First-principles data

SnGe5 (P3m1, trigonal), pressure: 3 GPa | LDA | mean density of states in a window of roughly ±0.2 eV centred on E_F: 0.050 states/eV per atom
YLuZr (P3m1) | PBEsol | enthalpy of formation: 0.08 eV atom⁻¹
Mg2CdO3 (Pmmm, orthorhombic) | r2SCAN (remark: without LO-TO splitting) | highest-frequency Γ mode without LO–TO splitting: 612 cm-1
Lu2Tl2SSe3 (P3m1, trigonal) | r2SCAN | orientationally averaged effective hole mass (harmonic average): 0.298 m_e
Pb4CdTe3Se2 (C2/m, monoclinic) | PET-MAD-S 1.6 (machine-learned potential) | volume per atom: 31.7 Å^3/atom
FeBe3 (P4/mmm, tetragonal), +1.6% strain applied along the [110] axis | MACE-MPA-0 (machine-learned potential) (remark: not the ground state) | volume per atom: 8.2 Å^3/atom
Ba2MgSbO6 (Fm-3m, cubic) | r2SCAN+D3(BJ) | volume per atom: 13.6 Å^3/atom
Ga3B2NAs4 (R3m, rhombohedral) | r2SCAN+SOC (remark: doubtful: it includes the strain energy of another functional's geometry) | enthalpy of formation: -0.07 eV atom⁻¹
Ag2CdVTe4 (I-42m) | PET-OMat-S (machine-learned potential) | enthalpy of formation: -0.18 eV atom⁻¹
SrMg4S5 (C2/m, monoclinic) | r2SCAN | static relative permittivity: 18.5
LaAuGa2 (R-3m, rhombohedral) | HSE06 (remark: without LO-TO splitting) | highest-frequency Γ mode without LO–TO splitting: 180 cm-1
HfNi6Al (P-6m2, hexagonal), keeping the HfNi6Sn lattice | PBEsol | ab-plane electron-phonon resistivity at room temperature: 42.73 uOhm cm | phonon-limited resistivity along the c axis at room temperature: 20.62 uOhm cm | electron-phonon mass enhancement parameter λ: 0.222 | mean free path l_e of conduction electrons at room temperature: 8.955 nm